First-principles data

We ran ωB97M-V//ωB97X-D3(BJ) on the gas-phase dissociation Ni(CO)3(SMe2)⁻ (in loosely held pieces) → Ni(CO)3⁻ + Me2S (remark: not checked against measurements; the double hybrid and the other functionals disagree) and found that its dissociation energy at 0 K is 0.26 eV.

When S at the Σ5 (310)[001] symmetric tilt grain boundary in fcc Ir (solute in interstitial positions, 1.07 per nm² of boundary area) is calculated with PBEsol with spin–orbit coupling + Landauer transport (remark: the same calculation in r2SCAN missed its lab check on pure metals' clean boundaries; may not be converged), the specific resistance added to the clean boundary's is -0.043 fΩ m², the specific resistance is 0.783 fΩ m², the mean electron reflection probability is 60.4 % and the Landauer conductance per area is 0.7722 ×10¹⁵ S/m².

When a Si dangling bond (backed by three Si, a centre of the Pb family) (charge -1; 0.6 Å into the Si from the interface; nearest its centre are Si at 0.0 Å, Si at 2.3 Å and Si at 2.4 Å) in a stack of nitrided SiO2 film on the Si(110) substrate is calculated with PBEsol on HSE06 geometries (remark: atoms' shifts narrowly missed their lab check; one small model of the interface), the initial-state Si 2p binding-energy shift caused by the defect (one atom 4.1 Å from the defect's centre) is -0.41 eV.

When the metathesis reaction HfF4 + Zn(C2H5)2 → Hf(C2H5)F3 + Zn(C2H5)F in the gas phase is calculated with collision-limit rate theory on PBE0-D3(BJ)//ωB97X-D3(BJ) (remark: not checked against measurements; no saddle was found, and the real rate may be far lower), the log10 of an upper bound on the rate constant in cm³ molecule⁻¹ s⁻¹ (100 °C, high-pressure limit) is -22.1, the log10 of an upper bound on the rate constant in cm³ molecule⁻¹ s⁻¹ (200 °C, high-pressure limit) is -19.2, the log10 of an upper bound on the rate constant in cm³ molecule⁻¹ s⁻¹ (300 °C, high-pressure limit) is -17.3 and the log10 of an upper bound on the rate constant in cm³ molecule⁻¹ s⁻¹ (400 °C, high-pressure limit) is -16.0.